Computed values

With SevenNet-l3i5 (machine-learned potential), we obtain for MnFe3PdNi3 (space group Imm2, no. 44) a volume of 12.2 Å³/atom.
Calculations on Ce2Pt4ZnSn3 (space group P-4m2, no. 115) with GGA-PBEsol yield a volume of 20.9 Å³/atom.